First-principles data

At the r²SCAN level, SrGa (space group P-1) shows a formation enthalpy of -0.47 eV atom⁻¹. At the r²SCAN+rVV10 level, Br4CdIIn (space group C2/m) shows a formation enthalpy of -0.83 eV atom⁻¹. At the r²SCAN+rVV10 level, AsF5OTl2 (space group I4mm) shows a formation enthalpy of -2.04 eV atom⁻¹. At the r²SCAN level, AgSbSe2 (space group C2/c) shows a formation enthalpy of -0.21 eV atom⁻¹. Experiment gives AgSbSe2 (Fm-3m) a formation enthalpy of -91 kJ/mol, or -0.236 eV/atom (298 K, EMF). At the r²SCAN+U level, MgMn4O8 (space group P-1) shows a formation enthalpy of -2.07 eV atom⁻¹. According to r²SCAN+rVV10, La4SnSbTe2 (space group P2/m) has a formation enthalpy of -1.59 eV atom⁻¹. According to r²SCAN, CaIn2Zn2 (space group I4/mmm) has a formation enthalpy of -0.34 eV atom⁻¹. According to r²SCAN, HfIr4Sc3 (space group I4/mmm) has a formation enthalpy of -1.09 eV atom⁻¹.